First-principles data

With r2SCAN ΔSCF on r2SCAN+rVV10 geometries, we obtain for a surface Ta atom (bonded to 5 N, and to O of the adsorbate; 0.6 Å below the adsorbate-free surface's top heavy atom) beside intact adsorbed SiMe3(OMe) on bare cubic TaN(100), distorted (coverage 0.65 per nm²) (remark: its lab check passed, but had no case like this; the thin slab distorts; the surface is metastable, as it has a lower form; the slab is probably too thin, so it may be 0.4 eV off; at best metastable, as a reacted form is lower) a core-level Ta 4f7/2 binding-energy shift (relative to the substrate's own line) of 0.03 eV, an initial-state part of the Ta 4f7/2 shift (relative to the substrate's own line) of -0.05 eV and a final-state (screening) part of the Ta 4f7/2 shift (relative to the substrate's own line) of 0.08 eV.

With PBEsol ΔSCF on r2SCAN+rVV10 geometries, we obtain for a Ta atom (bonded to 5 N, and to O of the surface) of intact adsorbed Ta(NMe2)5 on clean (-111) face of HfO2 in the monoclinic phase (coverage 0.76 per nm²) (remark: not checked against measurements; partly dissociated, with a bond stretched by over 18%; less sure for a transition metal in a compound) a core-level Ta 4f7/2 binding-energy shift (relative to Ta bonded to 5 N in gaseous Ta(NMe2)5) of 0.96 eV.

With r2SCAN ΔSCF on r2SCAN+rVV10 geometries, we obtain for a Ta atom (in C6H19N3OTa; bonded to 3 N and O, and to 2 O of the surface) of the adsorbed product of the step O-Ta(NMe2)4* + H2O → O-Ta(NMe2)3(OH)* + HNMe2 (earlier: Ta(NMe2)5 binds at O-H and loses NMe2 as HNMe2) on am-Ta2O5 with a surface OH concentration of 4.7 per nm² (coverage 0.79 per nm²) (remark: not checked against measurements; one small patch, and a learned potential made the glass; the surface is metastable, as it has a lower form; the product may have lower forms; less sure for a transition metal in a compound) a core-level Ta 4f7/2 binding-energy shift (relative to Ta bonded to 5 N in gaseous Ta(NMe2)5) of 0.45 eV, an initial-state part of the Ta 4f7/2 shift (relative to Ta bonded to 5 N in gaseous Ta(NMe2)5) of 1.19 eV and a final-state (screening) part of the Ta 4f7/2 shift (relative to Ta bonded to 5 N in gaseous Ta(NMe2)5) of -0.74 eV.